First-principles data

Q: What does harmonic transition-state theory on RPBE//rev-vdW-DF2 give for the reaction TiF* → Ti* + F* on N/Ti-terminated TiN(100)?
A: The log10 of the forward rate constant in s⁻¹ (200 °C) is -2.9, the log10 of the forward rate constant in s⁻¹ (300 °C) is -0.2, the log10 of the forward rate constant in s⁻¹ (400 °C) is 1.6 and the log10 of the backward rate constant in s⁻¹ (300 °C, per site at unit coverages) is 11.1.

Task: estimate the harmonic transition-state theory on optB88-vdW//rev-vdW-DF2 result for the elementary step CH3C* → CH3* + C* on the Ni termination of δ-Ni2Si(100) in the b < a < c cell setting (remark: the same calculation in rev-vdW-DF2 missed its lab check on barriers).
Answer: log10 of the forward rate constant in s⁻¹ (200 °C) 0.4, log10 of the forward rate constant in s⁻¹ (300 °C) 2.8, log10 of the forward rate constant in s⁻¹ (400 °C) 4.4 and log10 of the backward rate constant in s⁻¹ (300 °C, per site at unit coverages) 8.8

Task: estimate the harmonic transition-state theory on r2SCAN+rVV10//rev-vdW-DF2 result for cyclo[CH(O)CH2CHCHCHCH](ads) + O(ads) → cyclo[CH(O)CHCHCHCHCH](ads) + OH(ads) on Rh(111) (remark: the same calculation in rev-vdW-DF2 missed its lab check on barriers; a lower path, on which other bonds change too, may exist; the slab's lower magnetic state isn't used).
Answer: log10 of the forward rate constant in s⁻¹ (200 °C, per site at unit coverages) 0.2, log10 of the forward rate constant in s⁻¹ (300 °C, per site at unit coverages) 2.5, log10 of the forward rate constant in s⁻¹ (400 °C, per site at unit coverages) 4.1 and log10 of the backward rate constant in s⁻¹ (300 °C, per site at unit coverages) -1.1

Q: What does harmonic transition-state theory on optB88-vdW//rev-vdW-DF2 give for BHF2(ads) → BF2(ads) + H(ads) on the Mo(110) surface (remark: the same calculation in rev-vdW-DF2 missed its lab check on barriers)?
A: The log10 of the forward rate constant in s⁻¹ (200 °C) is 12.2, the log10 of the forward rate constant in s⁻¹ (300 °C) is 12.5, the log10 of the forward rate constant in s⁻¹ (400 °C) is 12.7, the log10 of the backward rate constant in s⁻¹ (300 °C, per site at unit coverages) is 11.1 and the log10 of the reaction probability per collision from the gas (300 °C) is 0.0.